Simulation summary

[a search for surface states (r2SCAN+rVV10)] Ga2SiS in I-42d (remark: may differ on a face or cut of like energy): calculated energy depth to which empty surface states extend into the bandgap = 0.41 eV, calculated extent of occupied surface states into the band gap = 0.08 eV, calculated portion of the bandgap spanned by surface states = 0.49 eV
[a search for surface states (r2SCAN)] Zn2GeSiAs4 in I-4 (remark: may differ on a face or cut of like energy): calculated energy depth to which empty surface states extend into the bandgap = 0.44 eV, calculated extent of occupied surface states into the band gap = 0.00 eV, calculated portion of the bandgap spanned by surface states = 0.44 eV
[a search for surface states (r2SCAN)] MgSiAsP in I212121 (remark: may differ on a face or cut of like energy): calculated energy depth to which empty surface states extend into the bandgap = 0.34 eV, calculated extent of occupied surface states into the band gap = 0.07 eV, calculated portion of the bandgap spanned by surface states = 0.41 eV
[a search for surface states (r2SCAN)] Cu2CdGeTe3Se in Cm (remark: a narrow gap among heavy atoms, without spin-orbit coupling): calculated energy depth to which empty surface states extend into the bandgap = 0.00 eV, calculated extent of occupied surface states into the band gap = 0.00 eV, calculated portion of the bandgap spanned by surface states = 0.00 eV
[a search for surface states (r2SCAN)] SnTa2O6 in C2/c: calculated energy depth to which empty surface states extend into the bandgap = 0.00 eV, calculated extent of occupied surface states into the band gap = 0.00 eV, calculated portion of the bandgap spanned by surface states = 0.00 eV
[a search for surface states (r2SCAN)] ScInS2 in P63/mmc: calculated energy depth to which empty surface states extend into the bandgap = 0.00 eV, calculated extent of occupied surface states into the band gap = 0.00 eV, calculated portion of the bandgap spanned by surface states = 0.00 eV
[a search for surface states (r2SCAN)] B3 beryllium telluride: calculated energy depth to which empty surface states extend into the bandgap = 0.37 eV, calculated extent of occupied surface states into the band gap = 0.00 eV, calculated portion of the bandgap spanned by surface states = 0.37 eV
[a search for surface states (r2SCAN)] BaAu2O4 in I41/a (remark: may differ on a face or cut of like energy): calculated energy depth to which empty surface states extend into the bandgap = 0.01 eV, calculated extent of occupied surface states into the band gap = 0.41 eV, calculated portion of the bandgap spanned by surface states = 0.42 eV
[a search for surface states (r2SCAN)] BeGeAs2 in I-42d (remark: may differ on a face or cut of like energy): calculated energy depth to which empty surface states extend into the bandgap = 0.47 eV, calculated extent of occupied surface states into the band gap = 0.00 eV, calculated portion of the bandgap spanned by surface states = 0.47 eV
[a search for surface states (r2SCAN+rVV10)] Cu2MgSiTe4 in I-42m: calculated energy depth to which empty surface states extend into the bandgap = 0.03 eV, calculated extent of occupied surface states into the band gap = 0.00 eV, calculated portion of the bandgap spanned by surface states = 0.03 eV
[a search for surface states (r2SCAN)] 6H-silicon carbide (remark: may differ on a face or cut of like energy): calculated energy depth to which empty surface states extend into the bandgap = 0.85 eV, calculated extent of occupied surface states into the band gap = 0.42 eV, calculated portion of the bandgap spanned by surface states = 1.27 eV
[a search for surface states (r2SCAN)] Ba2SrUO6 in Fm-3m (remark: a learned potential puts a cut that couldn't be used 0.10 J/m² lower; the crystal distorts in a learned potential): calculated energy depth to which empty surface states extend into the bandgap = 0.02 eV, calculated extent of occupied surface states into the band gap = 0.78 eV, calculated portion of the bandgap spanned by surface states = 0.80 eV
[a search for surface states (r2SCAN)] ZnIn2SnP4 in I-42m (remark: may differ on a face or cut of like energy): calculated energy depth to which empty surface states extend into the bandgap = 0.21 eV, calculated extent of occupied surface states into the band gap = 0.00 eV, calculated portion of the bandgap spanned by surface states = 0.21 eV
[a search for surface states (r2SCAN+rVV10)] Ag2CdGeTe2Se2 in C2 (remark: may differ on a face or cut of like energy; a narrow gap among heavy atoms, without spin-orbit coupling): calculated energy depth to which empty surface states extend into the bandgap = 0.00 eV, calculated extent of occupied surface states into the band gap = 0.00 eV, calculated portion of the bandgap spanned by surface states = 0.00 eV
[a search for surface states (r2SCAN)] Y2O2(O2) in C2/m (remark: may differ on a face or cut of like energy): calculated energy depth to which empty surface states extend into the bandgap = 0.04 eV, calculated extent of occupied surface states into the band gap = 0.52 eV, calculated portion of the bandgap spanned by surface states = 0.56 eV
[a search for surface states (r2SCAN)] rosiaite-type calcium metaantimonate: calculated energy depth to which empty surface states extend into the bandgap = 0.00 eV, calculated extent of occupied surface states into the band gap = 0.27 eV, calculated portion of the bandgap spanned by surface states = 0.27 eV